[r2SCAN+D3(BJ)-ATM] Mg₂Al₂S₂Se₃ [P-3m1, no. 164]: mean atomic volume = 21.9 Å3/atom
[HSE06] InGa₂Al₃As₆ [P3m1, no. 156], +1.5% (0001) biaxial strain: strain perpendicular to the (0001) plane = -0.619 %
[HSE06] Sr6Bi3IBr2 [C2/m], +1.5% biaxial strain in the (001) plane (remark: without LO-TO splitting): highest Γ-point phonon frequency = 130 cm-1
[LDA] Au₃SbSeTe₃ [R3m, no. 160]: mean atomic volume = 24.5 Å3/atom
[optB86b-vdW] V₆ZnSb [Pm-3, no. 200] (remark: doubtful: it includes the strain energy of another functional's geometry): E_form = -0.04 eV per atom
[HSE06] Mg₄S₂SeTe [C2/m, no. 12] (remark: doubtful): conduction-band effective mass = 0.29 m0
[r2SCAN+SOC] MoPt [Pmma, no. 51]: mean atomic volume = 15.1 Å3/atom
[r²SCAN] Sc₃GeO [Pm-3m, no. 221]: E_form = -1.63 eV per atom
[BEEF-vdW] Ti4NbMo3N4 [I4mm]: E_form = -0.99 eV per atom
[LDA] HfNbZn₂ [Fm-3m, no. 225]: minimum optical phonon frequency ω_min at the Γ point (imaginary modes negative) = 149.1 cm-1
[r²SCAN] RbLaSnBr₆ [P312, no. 149] (remark: without LO-TO splitting): highest Γ-point phonon frequency = 164 cm-1
[r²SCAN] ScGaO₃ [P6₃/mmc, no. 194] (remark: without LO-TO splitting): highest Γ-point phonon frequency = 692 cm-1
[optB88-vdW] HfZrMo₂Si₂ [Cm, no. 8]: density of states within about 0.2 eV of the Fermi energy = 0.593 states/eV per atom
[optB88-vdW] Hf2ZrTiN4 [Pmm2]: density of states within about 0.2 eV of the Fermi energy = 0.350 states/eV per atom
[PET-OMat-S (machine-learned potential)] Sc₂GaP [Cmcm, no. 63]: minimum optical phonon frequency ω_min at the Γ point (imaginary modes negative) = 77.36 cm-1
[vdW-DF3-opt2] Li2BaCaSb2 [P-3m1] (remark: without LO-TO splitting): highest Γ-point phonon frequency = 363 cm-1